Computed values

Compound	System	Theory	Remark	Stable charge state q at EF = EV (GaN) [e]	Stable charge state at the CBM of GaN [e]
O interstitial near where Al₂O₃ meets the (0001) face of GaN	5.4 Å into the GaN from interface 2, the N face, (000-1), of GaN against Al2O3, bonded to 4 Ga at charge +2, bonded to 2 Ga + 1 N at charge 0	TASK	one site in one model; shallow levels aren't counted; includes a wider rearrangement of the stack; the defect moves or rebonds away from this site	2	0.00